First-principles data

1. BaAl2Hf2O8 (space group P-3), on the lattice of BaAl2Ti2O8: DFT-HSE06 theoretical minimum vertical band gap 6.083 eV, reciprocal of the direction-averaged inverse hole effective mass 3.833 m0
2. K2Fe2AlGaH12 (space group C2), +3% biaxial strain in the (001) plane: DFT-HSE06 theoretical minimum vertical band gap 3.509 eV
3. orthorhombic Cs2SeS2 (space group Cmc2_1): DFT-HSE06 theoretical minimum vertical band gap 2.235 eV, reciprocal of the direction-averaged inverse hole effective mass 3.696 m0
4. tetragonal Y2SeO6 (space group I-42m), -3% biaxial strain in the (110) plane, other dimensions held: TPSSh theoretical minimum vertical band gap 5.137 eV
5. monoclinic ordered Zr0.5Hf0.5SeTe (space group P2/m), -1.5% uniaxial strain along [100]: DFT-HSE06 (remark: doubtful: the gap is so narrow that the bands may be crossed or inverted) theoretical minimum vertical band gap 0.364 eV
6. C18H10Cl2O2Se2 (space group P-1): DD-RSH-CAM theoretical minimum vertical band gap 2.767 eV
7. trigonal Bi2PbO6 (space group P-31m): DFT-HSE06 theoretical minimum vertical band gap 2.009 eV, reciprocal of the direction-averaged inverse hole effective mass 0.592 m0
8. Sn3Si2GeN8 (space group Cm): evGW0@PBEsol theoretical minimum vertical band gap 2.137 eV
9. orthorhombic ordered Rb0.5K0.5CO (space group Cmcm), -1.5% uniaxial strain along [010]: DFT-PBEsol theoretical minimum vertical band gap 2.333 eV
10. rhombohedral Ga3N2P (space group R32): rVV10 theoretical minimum vertical band gap 1.384 eV
11. triclinic C3F6 (space group P-1), at 2 GPa: rVV10 theoretical minimum vertical band gap 4.792 eV
12. triclinic C3H5N9 (space group P-1), at 1.5 GPa: PBE0 theoretical minimum vertical band gap 5.372 eV